First-principles data

Q: What does rev-vdW-DF2 give for an ordered monolayer of the thiol C12H23F3S (R-SH → RS* + H*, R = 12,12,12-trifluorododecyl, H* on a surface anion) on bare m-HfO2(001) surface (remark: this kind of calculation missed its lab check; at one density or more, includes a rearrangement of the surface)?
A: The packing density with the lowest energy per molecule (out of 2.53 and 3.79) is 2.53 molecules/nm².

Task: estimate the ωB97X-D3(BJ) result for gaseous SbH2I⁺ (doublet, cation of: dihydridoiodoantimony).
Answer: Hirshfeld charge on the Sb atom 0.62 e, Hirshfeld charge on each H atom 0.05 e, Hirshfeld charge on the I atom 0.28 e, Hirshfeld spin population on the Sb atom 0.58, Hirshfeld spin population on each H atom 0.06 and Hirshfeld spin population on the I atom 0.29

Task: estimate the r²SCAN result for a Zn atom (bonded to 4 O; 2.51 Å from the defect) at interstitial H (charge -1; as H on metal; nearest metals Ga at 1.6 Å, Zn at 2.5 Å, Ga at 2.7 Å, In at 2.9 Å and In at 3.3 Å) in amorphous InGaZnO_x (In/Ga/Zn molar ratio 1/4/1) (remark: such values missed their lab check; a learned potential made the glass; usually not the lowest form at this charge).
Answer: quadrupole coupling C_Q of ⁶⁷Zn -23.8 MHz and field-gradient asymmetry η 0.27

Q: What does r²SCAN on r²SCAN+rVV10 geometries give for one He atom in BPSG with an atomic ratio B:P:Si = 3:2:14 (modeled as Si28B6P4O75) (lowest-energy site in one cell, centered 2.92 Å from the nearest atom of the pristine glass, shortest contact He–O 2.94 Å) (remark: not checked against measurements; the glass is a bond-switching model)?
A: The solution energy (from the free gas, negative if bound) is 0.00 eV.

Task: estimate the LAK on r²SCAN geometries result for an O atom (bonded to 1 In and 2 Ga at 1.82 to 2.25 Å) in amorphous InGaZnO4 of low density (5.24 g/cm³) (defect-free, quenched sample 6) (remark: such values missed their lab check; a learned potential made the glass).
Answer: quadrupole coupling C_Q of ¹⁷O 4.51 MHz

Task: estimate the PBEsol on r²SCAN+rVV10 geometries result for a free-standing (001) slab of antipolar orthorhombic (Pbca) ZrO2 with 8 cation layers (bare slab, Miller indices for a 10.1 × 5.3 × 5.1 Å cell) (remark: not checked against measurements).
Answer: surface energy (mean of both faces) 1.7 J/m2, energy relative to the bulk monoclinic (P21/c) phase 388.8 meV per cation, energy of the crystal that it was cut from relative to the bulk monoclinic (P21/c) phase 41.0 meV per cation and magnitude of the difference between its faces' vacuum levels 0.00 eV

Task: estimate the r²SCAN+rVV10 result for wurtzite Al0.75Sc0.25N with Be on 6.25% of the cation sites and compensating vacancies on 2.08% of the N sites (stress-free, one quasi-random Al33Sc12Be3N47 cell, single domain) (remark: not checked against measurements).
Answer: elastic constant C11 296 GPa, elastic constant C12 131 GPa, elastic constant C13 119 GPa, elastic constant C33 242 GPa and elastic constant C44 94 GPa

Task: estimate the r²SCAN result for Al-for-W substitution at the (103)[010] symmetric tilt grain boundary in WSi2 with the C11b structure (most favorable segregation site, 1 solute per 1.00 nm²).
Answer: shortest Al-Si distance from the solute 2.63 Å, shortest Al-W distance from the solute 3.14 Å, Bader charge of the Al solute 2.05 e and Voronoi volume of the Al solute 14.2 Å³

Q: What does HSE06 on r²SCAN+rVV10 geometries give for Hf0.5Zr0.5O2 in the orthorhombic Pbcn structure with 18.8% Ge substitution on the cation sublattice (zero stress, one Hf13Zr13Ge6O64 special quasirandom structure (SQS)) (remark: not checked against measurements)?
A: The calculated band gap (counting any defect levels) is 5.6 eV.

Q: What does HSE06 give for O vacancy with added F near the amorphous HfO2/amorphous InGaZn4O7 interface (d_int = 1.0 Å (in a-HfO2, from interface #1)) (remark: one site in one model; the defect moves or rebonds away from this site; a lower structure may be missing; not checked against measurements)?
A: The binding energy (positive if bound) relative to a free F atom (Fermi level at the VBM of amorphous InGaZn4O7) is 1.71 eV, the binding energy (positive if bound) relative to a free F atom (Fermi level at mid-gap of amorphous InGaZn4O7) is 2.95 eV and the binding energy (positive if bound) relative to a free F atom (Fermi level at the CBM of amorphous InGaZn4O7) is 4.19 eV.

Task: estimate the B2GP-PLYP-D3(BJ)//ωB97X-D3(BJ) result for the electron-impact fragmentation of CHF2 gas into the cation CF2⁺ and the atomic anion H⁻ (remark: not checked against measurements).
Answer: thermochemical threshold energy at 0 K 13.51 eV

Q: What does r²SCAN+rVV10 on rescaled rev-vdW-DF2 geometries give for Mg substituting for one Si atom at a depth of 2.5 Å in Si-terminated tetragonal MoSi2(112) (remark: the same calculation in rev-vdW-DF2 missed its lab check on pure metals)?
A: The substitution energy (Mg taken from solid Mg, Si returned to solid Si) is 1.40 eV and the segregation energy (from the like site 4.4 Å deep, negative if this site is favored) is -0.04 eV.

Task: estimate the harmonic transition-state theory on RPBE//rev-vdW-DF2 result for the reaction HCl* → Cl* + H* on Si-terminated CoSi2(111) precovered with 8.1 Cl per nm² (cell cross-section 1.12 nm^2) (remark: the surface itself rearranges; the barrier may be too high, as the path starts above the reactants' lowest state).
Answer: log10 of the forward rate constant in s⁻¹ (200 °C) -16.0, log10 of the forward rate constant in s⁻¹ (300 °C) -11.3, log10 of the forward rate constant in s⁻¹ (400 °C) -8.1 and log10 of the backward rate constant in s⁻¹ (300 °C, per site at unit coverages) 2.9

Q: What does ωB97M(2)//PBE0-D3(BJ) give for the gas-phase reaction As(NMe2) → As + NMe2 (remark: not checked against measurements; a ground state's spin is unsure)?
A: The bond dissociation enthalpy at 298 K is 221.5 kJ/mol.

Task: estimate the r²SCAN+rVV10//rev-vdW-DF2 result for the reaction Rh(s) + Al(CH3)3(g) → RhAl(s) + 3/4 C(s) + 9/4 CH4(g) (remark: this method missed its lab check, putting depositions too far uphill).
Answer: electronic reaction energy -3.62 eV, reaction free energy with each gas at 1 bar (200 °C) -3.93 eV, reaction free energy with each gas at 1 bar (300 °C) -4.00 eV and reaction free energy with each gas at 1 bar (400 °C) -4.06 eV

Q: What does CCSD(T)//ωB97X-D3(BJ) give for gaseous GaCl(OH) (name: chloro(hydroxo)gallium) (remark: not checked against measurements)?
A: The vertical ionization energy is 9.02 eV, the adiabatic ionization energy is 7.96 eV, the vertical electron affinity is 2.06 eV, the adiabatic electron affinity is 2.71 eV and the anion vertical detachment energy is 3.40 eV.

Q: What does HISS give for an O vacancy in amorphous In-Ga-Zn oxide (In:Ga:Zn = 2:3:1) (174-atom sample no. 6, Fermi level at the conduction band minimum, against ½O2) (remark: a learned potential made the glass; not checked against measurements)?
A: The formation energy at the most stable site (charge +2) is 3.20 eV and the formation energy at the most stable site (charge 0) is 2.91 eV.

Task: estimate the PBE0-D3(BJ)//ωB97X-D3(BJ) result for bond scission in a free Ge(NCO)4 molecule to form Ge(NCO)3 and NCO (remark: not checked against measurements).
Answer: bond dissociation energy at 0 K 4.01 eV

Q: What does RPBE ΔSCF on r²SCAN+rVV10 geometries give for a C atom (bonded to H and 2 C, and to Ta of the surface) of intact adsorbed acetylacetone (enol) on structurally distorted (100)-oriented cubic TaN with a bare surface (coverage = 0.65/nm2) (remark: its lab check passed, but had no case like this; the thin slab distorts; the surface is metastable, as it has a lower form; the slab is probably too thin, so it may be 0.4 eV off; at best metastable, as a reacted form is lower)?
A: The core-level C 1s binding energy (from the Fermi level, calibrated to one measured line) is 284.69 eV.

Task: estimate the HSE06 result for O vacancy in the vicinity of the a-InGaZnO4/a-HfO2 interface (1.0 Å into the amorphous InGaZnO4 from interface 1, total charge 0, reaction: the O vacancy + H2 → 2 H on its cations) (remark: one path at one site in one model; an end point may not be fully relaxed; not checked against measurements).
Answer: forward barrier 0.96 eV, reverse barrier 0.55 eV and reaction energy (final less initial state) 0.42 eV

Q: What does HISS give for H_i defect in amorphous In-Ga oxide, cation ratio In:Ga = 1:1 (180-atom model no. 6, EF = E_CBM, chemical potential from ½H2) (remark: a learned potential made the glass; not checked against measurements)?
A: The formation energy at the most stable site (charge +1) is -0.77 eV and the formation energy at the most stable site (charge -1, counting only the hydride at -1) is 0.58 eV.

Q: What does r²SCAN give for polar Pca2₁ ZrO2 containing Sb on 6.25% of cation sites together with compensating O-site vacancies on 1.56% of O sites (σ = 0, one Zr30Sb2O63 SQS supercell, coherent polarization reversal with polar/spacer layer exchange) (remark: the same calculation in r2SCAN+rVV10 missed its lab check; real films switch at far lower fields)?
A: The intrinsic coercive field from the path's steepest slope (forward) is 11.0 MV/cm and the intrinsic coercive field from the path's steepest slope (backward) is 8.4 MV/cm.

Task: estimate the CCSD(T)//ωB97X-D3(BJ) result for gaseous GeMe(NMe2) (name: (dimethylamido)(methyl)germanium) (remark: not checked against measurements).
Answer: vertical ionization energy 8.27 eV, adiabatic ionization energy 7.88 eV, adiabatic electron affinity 0.07 eV and anion vertical detachment energy 0.42 eV

Task: estimate the HSE06 ΔSCF on r²SCAN+rVV10 geometries result for a surface Si atom (bonded to H and 2 Si, and to N of the adsorbate; 0.1 Å above the adsorbate-free surface's top heavy atom) beside reacted Co(CO)3(NO) (inserted into a surface Si-Si bond) on Si(100)-(2×1) with the dangling bond of every dimer atom saturated by one H (coverage = 0.85/nm2) (remark: its lab check passed, but had no case like this; other products may be lower).
Answer: core-level Si 2p3/2 binding energy (from the vacuum level of the adsorbate-free surface, calibrated to one measured line) 104.64 eV and core-level Si 2p3/2 binding-energy shift (relative to the substrate's own line) 0.73 eV